Calculated properties

[r2SCAN+rVV10] layered hexagonal AlN alloyed with Mg and Zr (16.7% and 16.7% of the cation sublattice, respectively), flat layers imposed, lattice-matched in plane to wurtzite (0001), biaxially strained by +3%, one SQS supercell (Al32Mg8Zr8N48): effective coordination number around Al = 4.1, average bond distance of Al to its bonded neighbors = 1.922 Å, effective coordination number around Mg = 4.5, average bond distance of Mg to its bonded neighbors = 2.067 Å, effective coordination number around Zr = 4.6, average bond distance of Zr to its bonded neighbors = 2.080 Å
[r2SCAN+rVV10] zinc blende AlN co-doped with 12.5% Mg and 4.17% W on the cation sites, fully relaxed, single Al40Mg6W2N48 SQS: effective coordination number around Al = 3.9, average bond distance of Al to its bonded neighbors = 1.892 Å, effective coordination number around Mg = 3.8, average bond distance of Mg to its bonded neighbors = 2.031 Å, effective coordination number around W = 4.0, average bond distance of W to its bonded neighbors = 1.868 Å
[r2SCAN+rVV10] As-doped layered hexagonal Al0.75Sc0.25N, held flat, with As on 4.17% of anion sites, fully relaxed, single Al36Sc12N46As2 SQS: effective coordination number around Al = 4.2, average bond distance of Al to its bonded neighbors = 1.960 Å, effective coordination number around Sc = 4.6, average bond distance of Sc to its bonded neighbors = 2.121 Å, effective coordination number around N = 4.3, average bond distance of N to its bonded neighbors = 1.990 Å
[r2SCAN+rVV10] zinc blende AlN with Fe on 8.33% of the cation sites, stress-free, one quasi-random Al44Fe4N48 cell: effective coordination number around Al = 4.0, average bond distance of Al to its bonded neighbors = 1.891 Å, effective coordination number around Fe = 4.0, average bond distance of Fe to its bonded neighbors = 1.959 Å, effective coordination number around N = 4.0, average bond distance of N to its bonded neighbors = 1.895 Å
[r2SCAN+rVV10] HfO2 with the monoclinic P21/c structure and dual cation substitution by Al (3.12%) and P (3.12%), fully relaxed, single Hf30AlPO64 SQS: effective coordination number around Al = 5.7, average bond distance of Al to its bonded neighbors = 1.953 Å, effective coordination number around Hf = 6.5, average bond distance of Hf to its bonded neighbors = 2.117 Å, effective coordination number around P = 4.0, average bond distance of P to its bonded neighbors = 1.559 Å
[r2SCAN+rVV10] rocksalt AlN co-doped with 2.08% Ca on the cation sublattice and 2.08% O on the anion sublattice, fully relaxed, single Al47CaN47O SQS: effective coordination number around Al = 6.0, average bond distance of Al to its bonded neighbors = 2.021 Å, effective coordination number around Ca = 6.0, average bond distance of Ca to its bonded neighbors = 2.185 Å, effective coordination number around N = 5.9, average bond distance of N to its bonded neighbors = 2.023 Å
[r2SCAN+rVV10] zinc blende Al0.75Sc0.25N co-doped with 4.17% Zn and 4.17% Zr on the cation sites, fully relaxed, single Al32Sc12Zr2Zn2N48 SQS: effective coordination number around Al = 4.0, average bond distance of Al to its bonded neighbors = 1.909 Å, effective coordination number around Sc = 4.0, average bond distance of Sc to its bonded neighbors = 2.067 Å, effective coordination number around Zn = 4.0, average bond distance of Zn to its bonded neighbors = 2.030 Å
[r2SCAN+rVV10] cubic zinc blende AlN with As replacing 2.08% of the anions, no applied stress or strain, modeled with an Al48N47As cell: effective coordination number around Al = 3.9, average bond distance of Al to its bonded neighbors = 1.897 Å, effective coordination number around N = 4.0, average bond distance of N to its bonded neighbors = 1.896 Å, effective coordination number around As = 4.0, average bond distance of As to its bonded neighbors = 2.235 Å
[r2SCAN+rVV10] polar orthorhombic (Pca21) ZrO2 with Al on 3.12% of the cation sites and V on 3.12% of the cation sites, fully relaxed, single Zr30AlVO64 SQS: effective coordination number around Al = 5.1, average bond distance of Al to its bonded neighbors = 1.938 Å, effective coordination number around Zr = 6.5, average bond distance of Zr to its bonded neighbors = 2.136 Å, effective coordination number around V = 4.8, average bond distance of V to its bonded neighbors = 1.841 Å
[r2SCAN+rVV10] layered hexagonal AlN alloyed with Mg and Hf (16.7% and 16.7% of the cation sublattice, respectively), flat layers imposed, lattice-matched in plane to wurtzite (0001), biaxially strained by +2%, one SQS supercell (Al32Mg8Hf8N48): effective coordination number around Al = 3.9, average bond distance of Al to its bonded neighbors = 1.899 Å, effective coordination number around Mg = 4.4, average bond distance of Mg to its bonded neighbors = 2.044 Å, effective coordination number around Hf = 4.5, average bond distance of Hf to its bonded neighbors = 2.053 Å
[r2SCAN+rVV10] layered hexagonal (held flat) AlN with Mg on 16.7% of the cation sites and Ge on 16.7% of the cation sites, stress-free, one quasi-random Al32Mg8Ge8N48 cell: effective coordination number around Al = 4.5, average bond distance of Al to its bonded neighbors = 1.948 Å, effective coordination number around Mg = 4.8, average bond distance of Mg to its bonded neighbors = 2.074 Å, effective coordination number around Ge = 4.4, average bond distance of Ge to its bonded neighbors = 1.921 Å
[r2SCAN+rVV10] layered hexagonal (held flat) AlN with Ca on 12.5% of the cation sites and Sn on 12.5% of the cation sites, stress-free, one quasi-random Al36Ca6Sn6N48 cell: effective coordination number around Al = 4.3, average bond distance of Al to its bonded neighbors = 1.958 Å, effective coordination number around Sn = 4.7, average bond distance of Sn to its bonded neighbors = 2.098 Å, effective coordination number around Ca = 4.9, average bond distance of Ca to its bonded neighbors = 2.253 Å